AlGaHfMoO8 (space group Cm), +2.4% biaxial strain in the (010) plane, other dimensions held; r²SCAN (remark: doubtful); hole mass (harmonic mean over directions): 6.711 m_e
NaZnAs (space group P4/nmm), +2.25% biaxial strain in the (001) plane; DFT-LDA; computed smallest direct gap: 0.573 eV